Calculated properties

At the DFT (PBEsol) level, monoclinic Si₁₁C (space group Cm) shows a density of states within about 0.4 eV of the Fermi level of 0.093 states/eV per atom.
At the DFT (PBEsol) level, Ag substituting for Pd in PdAu (space group R-3m) (under +0.8% of biaxial strain in the (0001) plane ({111} on the underlying cubic axes), 1 in 16) shows a density of states within about 0.4 eV of the Fermi level of 0.609 states/eV per atom.